Computed values

Q: What does r²SCAN give for HgCdS$_2$ (#33) ((001)-plane biaxial strain: +1.5%)?
A: The mean electron mass is 0.09 m_e.

Task: estimate the r2SCAN+D3(BJ) result for WMo3Se8 (P-6m2) (-2% biaxial strain in the (0001) plane).
Answer: mean electron mass 0.51 m_e

Q: What does PBEsol give for Si$_3$Ge$_5$O$_{16}$ (#1)?
A: The mean electron mass is 0.44 m_e.

Task: estimate the r2SCAN+rVV10 result for Pb3Cl4Br2 (P-3m1).
Answer: mean electron mass 0.44 m_e

Task: estimate the r²SCAN result for Ba3ZrTi2O9 (Pmm2) (at 3 GPa).
Answer: mean electron mass 0.82 m_e

Q: What does HSE06 give for OsRbF$_6$ (#166) (remark: doubtful)?
A: The mean electron mass is 6.02 m_e.

Task: estimate the mBJ result for M'-TaLuO$_4$ ((100)-plane biaxial strain: +2%) (remark: doubtful).
Answer: mean electron mass 2.76 m_e

Q: What does TASK give for AuS2Cl (C2221) (-0.5% uniaxial strain along [100])?
A: The mean electron mass is 0.71 m_e.

Task: estimate the HSE06+D3(BJ) result for C5H12Cl2N4OZn (P-1).
Answer: mean electron mass 3.09 m_e

Q: What does mBJ give for MnTlF$_3$ (#221) (+2% axial strain along [001] at fixed cross-section)?
A: The mean electron mass is 0.54 m_e.

Q: What does r2SCAN+D3(BJ)-ATM give for C$_{28}$H$_{12}$F$_4$N$_4$O$_2$S$_2$ (#2) (remark: doubtful)?
A: The mean electron mass is 1.91 m_e.

Task: estimate the rev-vdW-DF2 result for ZrHf$_3$S$_8$ (#166).
Answer: mean electron mass 0.44 m_e

Task: estimate the r2SCAN+D3(BJ) result for Zr$_3$HfSe$_{12}$ (#8) (uniaxially strained by +1.5% along [010]).
Answer: mean electron mass 0.41 m_e

Q: What does LDA give for NbTaAg$_6$S$_8$ (#115) (remark: doubtful)?
A: The mean electron mass is 0.48 m_e.

Q: What does mBJ give for Mg$_3$P$_2$ (#12)?
A: The mean electron mass is 0.47 m_e.

Task: estimate the GLLB-SC result for CaIrO3-type Al$_2$O$_3$.
Answer: mean electron mass 0.41 m_e

Q: What does r²SCAN give for Bi$_2$ZnNa$_4$ (#166)?
A: The mean electron mass is 0.13 m_e.

Q: What does SCAN give for KCNS (Pbcm) (+3% uniaxial strain along [100]) (remark: doubtful)?
A: The mean electron mass is 0.87 m_e.

Task: estimate the PBEsol result for LaZrNO2 (Imma) (remark: doubtful).
Answer: mean electron mass 0.77 m_e

Task: estimate the r2SCAN-L result for Na$_2$SiMoN$_4$ (#82).
Answer: mean electron mass 1.48 m_e

Q: What does WC give for hexagonal La2O3 (P-3m1) (+1.2% shear strain between [0001] and [1-100]) (remark: doubtful)?
A: The mean electron mass is 1.37 m_e.

Q: What does HLE17 give for NiAs-type MgTe (#194) (uniaxially strained by -0.5% along [1-100])?
A: The mean electron mass is 0.31 m_e.

Q: What does r2SCAN+D3(BJ) give for W$_3$S$_2$Se$_4$ (#156)?
A: The mean electron mass is 0.41 m_e.

Q: What does r²SCAN give for Rb2PtBrCl2I (Amm2)?
A: The mean electron mass is 0.65 m_e.